We ran HSE06 ΔSCF on r²SCAN+rVV10 geometries on a surface Hf atom (bonded to 6 O, and to Cl of the adsorbate; 1.9 Å below the adsorbate-free surface's top heavy atom; one of 2 alike) beside intact adsorbed PCl3 on hydroxylated monoclinic HfO2 (-111) facet with 2.3 terminal OH and 2.3 μ-OH groups per nm² (areal coverage of 0.76 per square nanometer) (remark: its lab check passed, but had no case like this; at best metastable, as a reacted form is lower; less sure for a transition metal in a compound) and found that its hafnium 4f7/2 core-electron binding energy shift (ΔCEBE) from the same level in the substrate is 0.17 eV.